Computed values

DFT (r2SCAN) gives orthorhombic K₃NO₄ in Pnma an n-type DOS effective mass of 0.58 m0, an effective density of states in the conduction band at 300 K of 1.1e+19 cm⁻³, a spacing of the two lowest CBs of 0.66 eV, a hole mass of 19 m0, a density of states effective mass of holes of 26 m0 and a NV (300 K) of 3.4e+21 cm⁻³.

DFT (r2SCAN) gives monoclinic YCaP₇O₂₀ in C2/c an n-type DOS effective mass of 0.57 m0, an effective density of states in the conduction band at 300 K of 1.1e+19 cm⁻³, a spacing of the two lowest CBs of 0.69 eV, a hole mass of 25 m0, a density of states effective mass of holes of 11 m0 and a NV (300 K) of 9.8e+20 cm⁻³.

r2SCAN+rVV10 gives trigonal HfHgS₂ in P3m1 an n-type DOS effective mass of 1.3 m0, an effective density of states in the conduction band at 300 K of 3.7e+19 cm⁻³, a spacing of the two lowest CBs of 1.82 eV, a hole mass of 0.74 m0, a density of states effective mass of holes of 1.3 m0 and a NV (300 K) of 3.8e+19 cm⁻³.

r2SCAN+U+rVV10 gives monoclinic VF₃·2H₂O in P2₁/c an n-type DOS effective mass of 22 m0, an effective density of states in the conduction band at 300 K of 2.5e+21 cm⁻³, a separation between the lowest conduction band and the next one of the same spin of 0.04 eV, a density of states effective mass of holes of 21 m0, a NV (300 K) of 2.4e+21 cm⁻³ and an energy separation to the next valence band of the same spin of 0.09 eV.